First-principles data

We ran r²SCAN on L12 Pd3Lu and found that its density is 12.36 g/cm³, its energy above competing phases is -156 meV/atom, its cohesive energy is 5.08 eV/atom and its states at Fermi level is 0.50 per eV per atom.